First-principles data

[HSE06 ΔSCF on r2SCAN geometries] InGaZnO₄ (amorphous, quench rate = 3 K/ps), O atom (neighbours Ga at 1.90 Å (which has 4 O), Ga at 1.92 Å (4 O), Zn at 1.98 Å (4 O), In at 2.39 Å (6 O)), defect-free, melt-quenched sample 8 (remark: not checked against measurements; a learned potential made the glass): O 1s binding energy relative to the average for oxygen in the defect-free film = 0.89 eV